Calculated properties

At the DFT-PBEsol level, the (0 1 0) face of AuSbSe₃Sr (P2₁/m) (6.0 Å slab) shows an E_surf of 0.54 J/m^2.
At the SevenNet-l3i5 (machine-learned potential) level, the (1 0 0) face of Pd₃V₂ (Cmcm) (13.5 Å slab) shows an E_surf of 1.38 J/m^2.
At the DFT-PBEsol level, the (100) surface of NaLiZnO2 (C2/m) (21.1 Å film) shows an E_surf of 0.48 J/m^2.
At the PET-OMat-S (machine-learned potential) level, the (0 0 1) face of PPdS (P2₁3) (14.5 Å slab) shows an E_surf of 0.35 J/m^2.
According to DFT-HSE06, the (1 0 0) face of B₂CNi₂Sm (I4/mmm) (5.4 Å slab) (remark: doubtful: it includes the strain energy of another functional's geometry) has an E_surf of 1.90 J/m^2.
According to PET-OMAD-S (machine-learned potential), the (1 0 0) face of CaRuSn (P4/nmm) (11.3 Å slab) has an E_surf of 1.19 J/m^2.
At the mBEEF level, the (1 1 0) face of Br₆K₂Os (C2/m) (17.6 Å slab) (remark: doubtful: it includes the strain energy of another functional's geometry) shows an E_surf of 0.08 J/m^2.
According to HSE12s, the (112̄0) face of BiBr₆CsGe (P312) (3.6 Å slab) (remark: doubtful: it includes the strain energy of another functional's geometry) has an E_surf of 0.12 J/m^2.
According to DFT-r2SCAN, the (1 0 0) face of GeHf₄Ni (I422) (12.9 Å slab) has an E_surf of 2.27 J/m^2.
At the PET-OMat-S (machine-learned potential) level, the (112̄0) face of Al₃As₃InSb (P3m1) (6.2 Å slab) shows an E_surf of 0.51 J/m^2.
According to PET-OMat-S (machine-learned potential), the (1 0 0) face of GeLaRu (P4/nmm) (12.9 Å slab) has an E_surf of 1.05 J/m^2.
At the WC level, the (0 1 0) face of CuGe₂P₃ (Cc) (17.0 Å slab) (remark: doubtful: it includes the strain energy of another functional's geometry) shows an E_surf of 0.90 J/m^2.
At the PET-MAD-S 1.6 (machine-learned potential) level, the (101̄0) face of Pd₆SiSn₂ (P6̄2m) (6.0 Å slab) shows an E_surf of 1.30 J/m^2.
At the SevenNet-0 (machine-learned potential) level, the (010) surface of WSi2C3 (Imm2) (4.8 Å film) shows an E_surf of 1.77 J/m^2.
According to rev-vdW-DF2, the (1 1 1) face of Ga₂Mg₆N (Fm3̄m) (9.9 Å slab) (remark: doubtful: it includes the strain energy of another functional's geometry) has an E_surf of 0.74 J/m^2.
According to DFT-PBEsol, the (0 0 1) face of Ge₂Sc (Cmcm) (5.7 Å slab) has an E_surf of 1.44 J/m^2.
At the AM05 level, the (100) surface of Sr4Sb2O (I4mm) (12.3 Å film) (remark: doubtful: it includes the strain energy of another functional's geometry) shows an E_surf of 0.81 J/m^2.
At the PET-OMAD-S+D3(BJ) (machine-learned potential) level, the (100) surface of Hg2SeTe (Pmn21) (6.7 Å film) shows an E_surf of 0.41 J/m^2.
According to DFT-HSE06, the (101) surface of AgTlI2 (I4/mcm) (11.1 Å film) has an E_surf of 0.08 J/m^2.
According to r2SCAN+rVV10, the (101̄0) face of NiP₂W (P6₃/mmc) (5.7 Å slab) has an E_surf of 2.16 J/m^2.
At the MS1 level, the (1 0 0) face of Sc₂Si₃ (Fdd2) (9.0 Å slab) (remark: doubtful: it includes the strain energy of another functional's geometry) shows an E_surf of 1.08 J/m^2.
According to BEEF-vdW, the (101̄0) face of La₃Ni₂RhSn₃ (P6̄2m) (12.8 Å slab) (remark: doubtful: it includes the strain energy of another functional's geometry) has an E_surf of 1.11 J/m^2.
According to DFT-r2SCAN, the (0 0 1) face of MgSnSr (Pnma) (13.1 Å slab) has an E_surf of 0.74 J/m^2.
According to PET-OMAD-S (machine-learned potential), the (0 1 0) face of In₃La₃Rh₂ (C2/m) (9.6 Å slab) has an E_surf of 1.05 J/m^2.
At the DFT-HSE06 level, the (0 1 0) face of GaNOZn (Pmc2₁) (11.2 Å slab) shows an E_surf of 1.43 J/m^2.
According to r2SCAN+SOC, the (101̄0) face of HfMo₂N₃ (P6₃22) (4.3 Å slab) (remark: doubtful: it includes the strain energy of another functional's geometry) has an E_surf of 2.63 J/m^2.
At the HSEsol+SOC level, the (112̄0) face of Mg₂Se₄TeZn₃ (R3m) (6.2 Å slab) (remark: doubtful: it includes the strain energy of another functional's geometry) shows an E_surf of 0.41 J/m^2.
At the MS-B86bl level, the (0 0 1) face of C₃Hf₂Zr₂ (P1̄) (11.2 Å slab) (remark: doubtful: it includes the strain energy of another functional's geometry) shows an E_surf of 2.04 J/m^2.
At the optB88-vdW level, the (1 1 0) face of AlPd₅Zn₄ (P4/mmm) (4.4 Å slab) (remark: doubtful: it includes the strain energy of another functional's geometry) shows an E_surf of 1.46 J/m^2.
According to DFT-PBEsol, the (1 0 1) face of MoTi₄ (I4/m) (8.7 Å slab) has an E_surf of 2.34 J/m^2.
At the PET-OMat-S (machine-learned potential) level, the (010) surface of MnP-type WP (Pnma) (8.1 Å film) shows an E_surf of 1.89 J/m^2.
At the r2SCAN+D4 level, the (1 0 0) face of AlGaP₂ (C2/m) (6.4 Å slab) shows an E_surf of 0.93 J/m^2.